Hacac/Rh(111), Hacac: acetylacetone (enol)
functional: rev-vdW-DF2
minimum bond length from adsorbed-species carbon to surface rhodium: 2.14 angstrom
minimum bond length from adsorbed-species oxygen to surface rhodium: 2.06 angstrom
longest carbon-carbon bond length in the adsorbate: 1.51 angstrom
longest C–O bond in the adsorbed species: 1.40 angstrom